DFT results

| compound | case | method | remark | lowest segregation energy, referenced to a substitutional site in bulk HfO2 (negative values favour segregation) [eV] |
|---|---|---|---|---|
| N on the O sublattice at the (100) twin boundary of monoclinic HfO2 | defect charge -1, 1 atom per 1.10 nm² of GB plane | hybrid DFT (HSE06) | not checked against measurements; no finite-size charge correction | -0.05 |